Calculated properties

At the r2SCAN + SOC level, NaBaMoF6 (No. 149) shows a magnetic anisotropy constant K of 0.22 MJ/m³, a magneto-crystalline anisotropy energy E_MCA of 0.21 meV per magnetic atom, an anisotropy field of 2.4 T, a κ (magnetic hardness) of 2.34 and a theoretical limit of the magnetic energy product (BH)_max of 10 kJ/m³.

According to r2SCAN + SOC, MnFeZn2 (No. 65) has a magnetic anisotropy constant K of 0.98 MJ/m³, a magneto-crystalline anisotropy energy E_MCA of 0.16 meV per magnetic atom, an anisotropy field of 1.9 T, a κ (magnetic hardness) of 0.86 and a theoretical limit of the magnetic energy product (BH)_max of 329 kJ/m³.

At the r2SCAN + SOC level, Rb4RhO4 (No. 87) shows a magnetic anisotropy constant K of 0.71 MJ/m³ and a magneto-crystalline anisotropy energy E_MCA of 0.95 meV per magnetic atom.

At the r2SCAN + SOC level, tetragonal Rh2CoSb shows a magnetic anisotropy constant K of 0.86 MJ/m³, a magneto-crystalline anisotropy energy E_MCA of 0.31 meV per magnetic atom, an anisotropy field of 4.9 T, a κ (magnetic hardness) of 2.33 and a theoretical limit of the magnetic energy product (BH)_max of 40 kJ/m³.